DFT results

Ru(0001) (clean surface), bis(ethylcyclopentadienyl)ruthenium adsorbed on a full inhibitor layer of (dimethylamino)trimethylsilane (bound by SiMe3(NMe2) → SiC5H14N* + ½ H2; 1.9 per nm²), 1.57 nm² supercell / optB88-vdW//r²SCAN+rVV10 (remark: not checked against measurements) / E_ads of the molecule (negative = bound) -0.82 eV
Mo(110) (clean surface), bis(tert-butylimido)bis(dimethylamido)molybdenum adsorbed on a full inhibitor layer of trimethoxy(propyl)silane (bound by Si(nPr)(OMe)3 → SiC5H13O2* + CH2O* + ½ H2; 2.0 per nm²), less one molecule per cell,, 1.54 nm² supercell / r²SCAN+rVV10 (remark: not checked against measurements; it binds more strongly between the inhibitors) / E_ads of the molecule (negative = bound) -1.23 eV
methylated amorphous SiO2 (a model of SiOCH), with 2.8 Si-CH3 and 1.4 OH per nm², dicarbonyl(cyclopentadienyl)cobalt adsorbed, 1.45 nm² cell / HSE06-D3(BJ)//r²SCAN+rVV10 (remark: not checked against measurements; one patch of a glass that a learned potential made; the slab may have a lower form) / E_ads of the molecule (negative = bound) -0.82 eV
bare TiN(100), MoF6 adsorbed on a full inhibitor layer of aniline (bound by aniline → C6H6N* + ½ H2; 4.5 per nm²), 1.78 nm² cell / optB88-vdW//r²SCAN+rVV10 (remark: not checked against measurements; it binds more strongly between the inhibitors; the adsorbed precursor is ionized, so this holds only at about one per cell) / E_ads of the molecule (negative = bound) -1.11 eV
amorphous Al2O3 with 7.2 OH per nm², HfI4 adsorbed, 1.11 nm² cell / optB88-vdW//r²SCAN+rVV10 (remark: not checked against measurements; includes a surface proton's move; one patch of a glass that a learned potential made; the slab has a lower form) / E_ads of the molecule (negative = bound) -2.19 eV
Co(0001) (clean surface), HfCl4 adsorbed on a full inhibitor layer of (dimethylamino)trimethylsilane (bound by SiMe3(NMe2) → SiC5H14N* + ½ H2; 2.0 per nm²), 1.47 nm² supercell / optB88-vdW//r²SCAN+rVV10 (remark: not checked against measurements; it binds more strongly between the inhibitors) / E_ads of the molecule (negative = bound) -0.78 eV
bare Cu(111), hexafluoroacetylacetone (enol) adsorbed, 0.88 nm² cell / optB88-vdW//r²SCAN+rVV10 (remark: not checked against measurements) / E_ads of the molecule (negative = bound) -0.27 eV
bare W(110), dicarbonyl(cyclopentadienyl)cobalt adsorbed, 1.13 nm² cell / optB88-vdW//r²SCAN+rVV10 (remark: not checked against measurements; the adsorbed molecule has a nearly broken bond) / E_ads of the molecule (negative = bound) -4.13 eV
OH-terminated amorphous HfO₂ (6.7 OH nm⁻²), (ethylcyclopentadienyl)(pyrrolyl)ruthenium adsorbed, 1.19 nm² supercell / r²SCAN+rVV10 (remark: not checked against measurements; one patch of a glass that a learned potential made) / E_ads of the molecule (negative = bound) -1.89 eV
a-Si₃N₄ surface bearing 4.3 NH₂ groups and 4.3 NH groups per nm², tetrakis(ethylmethylamido)hafnium adsorbed on a full inhibitor layer of acetylacetone (enol) (bound by Hacac + NH2* → C5H7O2* + NH3; 3.4 per nm²), 1.16 nm² supercell / optB88-vdW//r²SCAN+rVV10 (remark: not checked against measurements; one patch of a glass that a learned potential made; the slab has a lower form) / E_ads of the molecule (negative = bound) -1.11 eV
hydroxylated monoclinic ZrO2(-111), with 4.5 bridging OH per nm², MoO2Cl2 adsorbed on a full inhibitor layer of butanal (bound by butanal + H* → C4H9O*; 3.0 per nm²), less one molecule per cell,, 1.33 nm² cell / optB88-vdW//r²SCAN+rVV10 (remark: not checked against measurements) / E_ads of the molecule (negative = bound) -2.10 eV
amorphous MoO3 with 4.1 OH per nm² (a model of molybdenum's native oxide), HfCl4 adsorbed on a full inhibitor layer of acetic acid (bound by AcOH + OH* → C2H3O2* + H2O; 4.1 per nm²), less one molecule per cell,, 1.46 nm² cell / ωB97M-V//r²SCAN+rVV10 (remark: not checked against measurements; a better pose may have been missed; a structure isn't fully relaxed; one patch of a glass that a learned potential made; the reference layer relaxed to a lower form) / E_ads of the molecule (negative = bound) -1.17 eV
Si(100) (2×1) reconstructed surface with every dimer atom capped by one H, tricarbonyl(trimethylenemethane)ruthenium adsorbed, 1.18 nm² supercell / HSE06-D3(BJ)//r²SCAN+rVV10 (remark: not checked against measurements) / E_ads of the molecule (negative = bound) -0.49 eV
amorphous TiO2 with 4.1 OH per nm², MoO2Cl2 adsorbed on a full inhibitor layer of acetic acid (bound by AcOH + OH* → C2H3O2* + H2O; 4.1 per nm²), less one molecule per cell,, 1.46 nm² cell / optB88-vdW//r²SCAN+rVV10 (remark: not checked against measurements; one patch of a glass that a learned potential made) / E_ads of the molecule (negative = bound) -0.98 eV
OH-terminated amorphous Ta₂O₅ (4.7 OH nm⁻²), H2O adsorbed on a full inhibitor layer of (dimethylamino)trimethylsilane (bound by SiMe3(NMe2) + H* → SiC3H9* + C2H7N; 3.9 per nm²), 1.27 nm² supercell / r²SCAN+rVV10 (remark: this method missed its lab check on layers' densities and losses; one patch of a glass that a learned potential made; the slab has a lower form) / E_ads of the molecule (negative = bound) -0.79 eV
Pt(111) (clean surface), HfCl4 adsorbed on a full inhibitor layer of acetylacetone (enol) (bound by Hacac → C5H7O2* + ½ H2; 2.4 per nm²), less one molecule per cell,, 1.67 nm² supercell / rev-vdW-DF2//r²SCAN+rVV10 (remark: not checked against measurements) / E_ads of the molecule (negative = bound) -1.65 eV